Simulation summary

We ran DFT (r2SCAN) on Cu2CdGeSeS3 (Cm, #8) (temperature: 300, carriers: electrons, doping: 19) and found that its longitudinal modulus M passed to AMSET is 112 GPa.
When PSe (P21/c) (temperature: 300, carriers: electrons, doping: 19) is calculated with strained cells' stresses (r2SCAN+rVV10), the longitudinal modulus M passed to AMSET is 24 GPa.
We ran strained cells' stresses (r2SCAN+rVV10) on TiNF (Pmmn, #59) (temperature: 300, carriers: electrons, doping: 19) and found that its longitudinal modulus M passed to AMSET is 163 GPa.
When B8 MgTe (temperature: 300, carriers: electrons, doping: 19) is calculated with strained cells' stresses (r2SCAN+rVV10), the longitudinal modulus M passed to AMSET is 86 GPa.